First-principles data

formula, space group, method, result
rhombohedral Ga2SrP2, #166, r2SCAN, effective mass of conduction electrons within the a–b plane 0.26 m₀; electron mass parallel to the c-axis 1.4 m₀
orthorhombic InCu3S4, #31, HSE06, calculated VBM–CBM gap 0.00 eV